According to optB86b-vdW, MoAs₂Te₂ [P3] has a magnetic moment of 0.00 μ_B/atom.

At the DFT-HSE06 level, NbIO6 [R-3] shows a magnetic moment of 0.00 μ_B/atom.

According to DFT-HSE06, Pd₇Se [Fm3̄m] has a magnetic moment of 0.31 μ_B/atom.

According to DFT-r2SCAN, AlCo₂B₂ [I4₁/amd] (remark: the magnetic order is undecided) has a magnetic moment of 0.00 μ_B/atom.

At the DFT-PBEsol level, Ir₈Li₃Ge₅ [Pm3̄m] shows a magnetic moment of 0.00 μ_B/atom.

According to DFT-r2SCAN, HfSc₃N [P3̄m1] has a magnetic moment of 0.00 μ_B/atom.

At the HSE06+D3 level, Cd2ZnSe2S [Cmc21] shows a magnetic moment of 0.00 μ_B/atom.

According to r2SCAN+U, WAs₂O₇ [P2₁3] has a magnetic moment of 0.00 μ_B/atom.